## AsH3 on m-HfO2(-111) bearing 2.3 singly coordinated OH, 2.3 bridging OH and 2.3 molecular H2O per nm², molecularly adsorbed at 0.76 per nm²
r²SCAN+rVV10 results
d_min(As_ads-Hf_surf): 3.01 Å
largest-magnitude change in As-H bond length on adsorption (signed): -0.011 Å